DFT results

HSE06 run on baddeleyite (zirconium oxide), N_O–Al_Zr complex, charge +1, spin 1/2, on the O site with 3 Zr at a mean 2.09 Å, about C1 symmetry, nucleus: Zr with 6 O at 2.03 to 2.30 Å and 1 N at 2.24 Å, 2.24 Å from the atom with the most spin (remark: this charge is never the stable one; the isotropic part is numerically unsure by about 3 MHz; the isotropic part lacks core polarization) finished: smallest-magnitude principal value of the ⁹¹Zr hyperfine tensor = 7.05 MHz, zirconium-91 principal hyperfine coupling (intermediate in magnitude) = 7.46 MHz, A(⁹¹Zr) principal value (largest in magnitude) = 9.10 MHz